Calculated properties

| Formula | Space group | Case | Method | Result |
|---|---|---|---|---|
| Hf₃Al₂ | P4/mbm | - | r2SCAN meta-GGA | calculated band gap E_g 0.00 eV |
| TiSn9O20 | C2/m | - | G0W0 with spin-orbit coupling | calculated band gap E_g 3.64 eV |
| Hf₃ZrO₈ | P1̄ | tellurium atom occupying a hafnium lattice site (Te_Hf) | the study of a defect in HSE06 (with r2SCAN's lattice and size correction) | HSE06 donor ionization energy 3.60 eV; HSE06 ionization energy of the deepest defect level, measured from the nearer band edge 1.94 eV |
| HfCoGe₂ | P4/nmm | - | r2SCAN meta-GGA | bulk modulus K 130 GPa |